Calculated properties

crystal & space group & system & theory & result & expt. \\
\hline
BaSr$_3$FeO$_5$ (barium strontium iron oxide) & Cmcm & - & r2SCAN+U & largest atomic moment 3.32 μB; magnetisation 0.00 T; lead of parallel spins over the best other order -67 meV per magnetic atom & - \\
Ba$_5$SrSi$_2$O$_{10}$ & Fmm2 & - & r2SCAN meta-GGA & density 5.62 g/cm³; energy above competing phases 14 meV/atom; cohesive energy 5.93 eV/atom & - \\
TlPaF6 & R-3 & - & an optimally tuned hybrid (PBE-based) & tuned share of exact exchange at short range 63.9 %; spread of the Wannier function that it's tuned on 1.82 Å² & - \\
LiIrB (lithium iridium boride) & P6$_3$/mmc & - & r2SCAN meta-GGA & energy of formation -0.2 eV/atom & - \\
intermetallic RuIr$_2$Zn & P6$_3$/mmc & spin-unpolarized & DFT (PBE) & energy of formation -0.1 eV/atom & - \\
Be$_2$MnN$_2$ (beryllium manganese nitride) & C2/c & - & DFT (PBE) & largest atomic moment 3.39 μB; magnetisation 0.00 T; lead of parallel spins over the best other order -355 meV per magnetic atom & - \\
Ag$_7$O$_8$(NO$_3$) & Fmm2 & - & r2SCAN meta-GGA & volume 13 Å³/atom & - \\
Na$_4$HgAs$_2$ (sodium mercury arsenide) & Immm & - & r2SCAN+rVV10 & energy of formation -0.4 eV/atom & - \\
Pb$_2$MgF$_6$ (lead magnesium fluoride) & R3 & - & HSE06 hybrid DFT & calculated least direct gap 5.94 eV & - \\
BaSrNb$_2$O$_6$ (barium strontium niobium oxide) & Fm-3m & - & r2SCAN meta-GGA & net moment 0.0 μB/atom & - \\
(H$_3$O)NaH$_3$IO$_6$ & R3 & - & r2SCAN+rVV10 & density 3.25 g/cm³; energy above competing phases 37 meV/atom; cohesive energy 3.38 eV/atom & density 3.22 g/cm³ \\
PbCl2-type BaBrCl & Pnma & - & r2SCAN0 & calculated least direct gap 6.66 eV; density 4.45 g/cm³; energy above competing phases -18 meV/atom & BaBrCl (Pnma): density 4.5 g/cm³ (Eu-doped) \\